Calculated properties

When a neutral vacant Ge site (10-fold site) in Ta10Ge5Si (F222) (periodic cell with 32 atoms) is calculated with r2SCAN, the density of states within about 0.4 eV of the Fermi energy is 0.324 states/eV per atom. We ran r²SCAN+rVV10 on a neutral In vacancy (next to 12 Cu) in NiCu5In2 (P4/mmm) (32-atom cell) and found that its density of states within about 0.4 eV of the Fermi energy is 0.381 states/eV per atom. We ran r2SCAN on LaIr2B2N (I4/mmm) and found that its density of states within about 0.4 eV of the Fermi energy is 0.173 states/eV per atom. We ran HSE06 on a substitutional Ge impurity at the Sn site in SnPd2Ca (P63/mmc) (site fraction 1/8) and found that its density of states within about 0.4 eV of the Fermi energy is 0.397 states/eV per atom. We ran LAK on LaAuGa6 (P4/mmm) and found that its density of states within about 0.4 eV of the Fermi energy is 0.250 states/eV per atom. We ran OFR2 on GaTi4N2 (Cmcm) and found that its density of states within about 0.4 eV of the Fermi energy is 0.471 states/eV per atom. When a neutral vacant Zn site (4-fold site) in GaZn3Au4Sr2 (P-4m2) (periodic cell with 30 atoms) is calculated with r2SCAN, the density of states within about 0.4 eV of the Fermi energy is 0.420 states/eV per atom. When a substitutional Sn impurity at the Ga site in GaIr2Ti (P4/mmm) (site fraction 1/8) is calculated with PBEsol, the density of states within about 0.4 eV of the Fermi energy is 0.584 states/eV per atom. When Mn5B2Ge (Fmmm) is calculated with PBEsol, the density of states within about 0.4 eV of the Fermi energy is 0.863 states/eV per atom, the near-E_F spin polarization is 17.68 % and the highest spin magnetic moment among all atomic sites is 1.588 μ_B. When a substitutional In impurity at the Pd site (8-fold site) in Pd3CaSr2Sb4 (C222) (site fraction 1/9) is calculated with HSE06, the density of states within about 0.4 eV of the Fermi energy is 0.320 states/eV per atom. When TaSn2S4Se2 (P-3m1) is calculated with r²SCAN+D3(BJ)-ATM+SOC, the density of states within about 0.4 eV of the Fermi energy is 0.228 states/eV per atom. When W16PbTa15 (I4mm) is calculated with PBEsol, the density of states within about 0.4 eV of the Fermi energy is 0.678 states/eV per atom. When a substitutional Zr impurity at the Ta site (next to 6 Nb, 6 Ta and 2 W) in W2Nb5Ta5 (C2/m) (site fraction 1/15) is calculated with PBEsol, the density of states within about 0.4 eV of the Fermi energy is 1.135 states/eV per atom. When a substitutional Mo impurity at the W site in Al5W (C2/c) (site fraction 1/6) is calculated with SG4, the density of states within about 0.4 eV of the Fermi energy is 0.267 states/eV per atom. We ran BEEF-vdW on Al4FeMnMo6C4 (Cm) and found that its density of states within about 0.4 eV of the Fermi energy is 0.527 states/eV per atom, its near-E_F spin polarization is -20.64 % and its highest spin magnetic moment among all atomic sites is 2.011 μ_B. When a substitutional Al impurity at the Zn site (next to 3 Au and 9 Zn) in Zn5Au (P-62m) (20% Al substitution) is calculated with HSE06, the density of states within about 0.4 eV of the Fermi energy is 0.137 states/eV per atom. When a neutral vacant Ir site in RhIr (Pmmn) (periodic cell with 32 atoms) is calculated with HSE12s, the density of states within about 0.4 eV of the Fermi energy is 0.818 states/eV per atom. When fluorite-type platinum dialuminide is calculated with BEEF-vdW, the density of states within about 0.4 eV of the Fermi energy is 0.398 states/eV per atom. When Ti7ZrN8 (Cmmm) is calculated with r²SCAN+rVV10, the density of states within about 0.4 eV of the Fermi energy is 0.405 states/eV per atom. We ran PBEsol on a neutral vacant Nb site (next to 3 Al, 6 Co, 6 Mn and 1 Nb) in AlCo3Mn5Nb3 (P3m1) (periodic cell with 36 atoms) and found that its density of states within about 0.4 eV of the Fermi energy is 1.201 states/eV per atom, its near-E_F spin polarization is -1.88 %, its total spin magnetic moment of the cell is 3.569 μ_B and its highest spin magnetic moment among all atomic sites is 0.918 μ_B. When Hf3Se (Cmcm) is calculated with r2SCAN, the density of states within about 0.4 eV of the Fermi energy is 0.606 states/eV per atom. When a substitutional Si impurity at the Al site in B20 AlPt (site fraction 1/16) is calculated with HSE06, the density of states within about 0.4 eV of the Fermi energy is 0.080 states/eV per atom. We ran HSE06 on neutral W on the Ti site in W2Ti (I4/mmm) (periodic cell with 27 atoms) and found that its density of states within about 0.4 eV of the Fermi energy is 0.743 states/eV per atom. When Bi substituting for Hf (site 1 of 2) in Hf3ZrN4 (P63/mmc) (5.56% Bi) is calculated with r2SCAN, the density of states within about 0.4 eV of the Fermi energy is 0.222 states/eV per atom.